DFT results

Task: estimate the r2SCAN+rVV10 result for MgCd3Te4 (Amm2).
Answer: distance between the nearest magnesium and tellurium atoms 2.79 Å and distance between the nearest cadmium and tellurium atoms 2.82 Å

Task: estimate the DFT (r2SCAN) result for Ce2Mo2C3 (C2/m).
Answer: distance between the nearest molybdenum and carbon atoms 2.04 Å and distance between the nearest cerium and carbon atoms 2.46 Å

Task: estimate the DFT (r2SCAN) result for La3SbO7 (Cmcm).
Answer: distance between the nearest antimony and oxygen atoms 1.99 Å and distance between the nearest lanthanum and oxygen atoms 2.35 Å

Task: estimate the r2SCAN+rVV10 result for ZrSnO3 (R-3).
Answer: distance between the nearest zirconium and oxygen atoms 2.09 Å and distance between the nearest tin and oxygen atoms 2.15 Å

Q: What does DFT (r2SCAN) give for HfTi2Sb (Cmcm)?
A: The first-neighbor distance r(Ti–Ti) is 2.79 Å, the distance between the nearest titanium and antimony atoms is 2.87 Å and the distance between the nearest hafnium and antimony atoms is 2.91 Å.

Task: estimate the r2SCAN+U result for Ag3CrF6 (R-3c).
Answer: distance between the nearest chromium and fluorine atoms 1.92 Å and distance between the nearest silver and fluorine atoms 2.44 Å

Task: estimate the r2SCAN+rVV10 result for CaMgTe2 (R-3m).
Answer: distance between the nearest magnesium and tellurium atoms 2.99 Å and distance between the nearest calcium and tellurium atoms 3.15 Å

Task: estimate the DFT (r2SCAN) result for Sr3Mo2N6 (Imm2).
Answer: distance between the nearest molybdenum and nitrogen atoms 1.79 Å and distance between the nearest strontium and nitrogen atoms 2.58 Å

Q: What does DFT (r2SCAN) give for ordered Mg0.8Hg0.2S (R3m)?
A: The distance between the nearest magnesium and sulfur atoms is 2.45 Å and the distance between the nearest mercury and sulfur atoms is 2.54 Å.

Q: What does r2SCAN+rVV10 give for RbSn2Br5 (I4/mcm)?
A: The distance between the nearest tin and bromine atoms is 2.76 Å and the distance between the nearest rubidium and bromine atoms is 3.55 Å.

Q: What does DFT (r2SCAN) give for BaMg2(AsO4)2 (R-3)?
A: The distance between the nearest arsenic and oxygen atoms is 1.66 Å, the distance between the nearest magnesium and oxygen atoms is 2.06 Å and the distance between the nearest barium and oxygen atoms is 2.93 Å.

Task: estimate the DFT (r2SCAN) result for Na2PdC2 (P-3m1).
Answer: first-neighbor distance r(C–C) 1.26 Å, distance between the nearest palladium and carbon atoms 1.99 Å and distance between the nearest sodium and carbon atoms 2.61 Å

Q: What does DFT (r2SCAN) give for BaMg2FeH8 (P-3m1)?
A: The distance between the nearest iron and hydrogen atoms is 1.56 Å, the distance between the nearest magnesium and hydrogen atoms is 1.91 Å and the distance between the nearest barium and hydrogen atoms is 2.73 Å.

Q: What does DFT (r2SCAN) give for Ba3Sc2TeO9 (P63mc)?
A: The distance between the nearest tellurium and oxygen atoms is 1.92 Å, the distance between the nearest scandium and oxygen atoms is 1.97 Å and the distance between the nearest barium and oxygen atoms is 2.85 Å.

Q: What does r2SCAN+U give for NaZr2VF11 (C2/m)?
A: The distance between the nearest zirconium and fluorine atoms is 1.96 Å, the distance between the nearest vanadium and fluorine atoms is 2.07 Å and the distance between the nearest sodium and fluorine atoms is 2.20 Å.

Q: What does DFT (r2SCAN) give for MgC2 (P42/mnm)?
A: The first-neighbor distance r(C–C) is 1.25 Å and the distance between the nearest magnesium and carbon atoms is 2.16 Å.

Q: What does r2SCAN+rVV10 give for ordered AgGaTe0.5Se1.5 (C2)?
A: The distance between the nearest gallium and selenium atoms is 2.42 Å, the distance between the nearest gallium and tellurium atoms is 2.60 Å and the distance between the nearest silver and selenium atoms is 2.63 Å.

Q: What does DFT (r2SCAN) give for double perovskite LiNd2IrO6?
A: The distance between the nearest iridium and oxygen atoms is 1.93 Å, the distance between the nearest lithium and oxygen atoms is 2.04 Å and the distance between the nearest neodymium and oxygen atoms is 2.36 Å.

Task: estimate the DFT (r2SCAN) result for Sr(PF6)F (P-1).
Answer: distance between the nearest phosphorus and fluorine atoms 1.59 Å and distance between the nearest strontium and fluorine atoms 2.41 Å

Q: What does DFT (r2SCAN) give for Bi2(CO3)3 (I213)?
A: The distance between the nearest carbon and oxygen atoms is 1.27 Å and the distance between the nearest bismuth and oxygen atoms is 2.43 Å.

Task: estimate the r2SCAN+rVV10 result for KMgAs (P4/nmm).
Answer: distance between the nearest magnesium and arsenic atoms 2.70 Å and distance between the nearest potassium and arsenic atoms 3.45 Å

Q: What does DFT (r2SCAN) give for Ba3SnSb2O9 (P-3m1)?
A: The distance between the nearest antimony and oxygen atoms is 2.10 Å, the distance between the nearest tin and oxygen atoms is 2.10 Å and the distance between the nearest barium and oxygen atoms is 2.96 Å.

Task: estimate the DFT (r2SCAN) result for SrZr(BO3)2 (R-3).
Answer: distance between the nearest boron and oxygen atoms 1.37 Å, distance between the nearest zirconium and oxygen atoms 2.09 Å and distance between the nearest strontium and oxygen atoms 2.57 Å

Task: estimate the DFT (r2SCAN) result for SrRh6As4 (P-6m2).
Answer: distance between the nearest rhodium and arsenic atoms 2.47 Å and distance between the nearest strontium and arsenic atoms 3.07 Å